Q: What does DFT (r2SCAN) give for orthorhombic GdNiAl4 (#63)?
A: The magnetic moment per atom is 0.0 μ_B/atom.

Task: estimate the r2SCAN+U result for cubic Cs2PuI6 (#225).
Answer: magnetic moment per atom 0.0 μ_B/atom

Q: What does DFT (r2SCAN) give for orthorhombic SrLaNi10 (#47)?
A: The magnetic moment per atom is 0.4 μ_B/atom.

Q: What does DFT (r2SCAN) give for Cr3NiP4 (Pm)?
A: The magnetic moment per atom is 0.0 μ_B/atom.

Task: estimate the DFT (r2SCAN) result for Ni2Rh4IrPt (P4/mmm).
Answer: magnetic moment per atom 0.5 μ_B/atom

Task: estimate the r2SCAN+U result for orthorhombic RaNp2F11 (#72).
Answer: magnetic moment per atom 0.4 μ_B/atom

Task: estimate the DFT (r2SCAN) result for CdFePa2O8 (I-4).
Answer: magnetic moment per atom 0.0 μ_B/atom

Task: estimate the DFT (r2SCAN) result for cubic GaW4S8 (#216).
Answer: magnetic moment per atom 0.1 μ_B/atom

Task: estimate the r2SCAN+U result for triclinic CrTi2O5 (#2).
Answer: magnetic moment per atom 0.0 μ_B/atom

Task: estimate the DFT (r2SCAN) result for Pd5Au2 (C2/c).
Answer: magnetic moment per atom 0.2 μ_B/atom

Q: What does DFT (r2SCAN) give for Sr5InAl2 (I4/mcm)?
A: The magnetic moment per atom is 0.1 μ_B/atom.

Task: estimate the DFT (r2SCAN) result for CaCo4Ga8 (I4/mmm).
Answer: magnetic moment per atom 0.0 μ_B/atom

Task: estimate the r2SCAN+U result for trigonal MgCoSnF6 (#149).
Answer: magnetic moment per atom 0.0 μ_B/atom

Q: What does r2SCAN+U+rVV10 give for monoclinic HgV2Cl4 (#12)?
A: The magnetic moment per atom is 0.0 μ_B/atom.

Task: estimate the DFT (r2SCAN) result for orthorhombic Ti3Mn4Ge4 (#71).
Answer: magnetic moment per atom 0.8 μ_B/atom

Q: What does r2SCAN+U give for monoclinic Ca2MnIrO6 (#14)?
A: The magnetic moment per atom is 0.2 μ_B/atom.